DFT results

noncentrosymmetric orthorhombic Pca2₁ polymorph of Hf0.5Zr0.5O2, clamped to the polar phase's (011) plane at 0% biaxial strain, in its own lowest orientation, one quasi-random Hf16Zr16O64 cell by r2SCAN+rVV10 → ECN of Hf 6.8, mean bond length of hafnium atoms 2.133 angstrom, ECN of Zr 6.8, mean bond length of zirconium atoms 2.146 angstrom, ECN of O 3.4, mean bond length of oxygen atoms 2.138 angstrom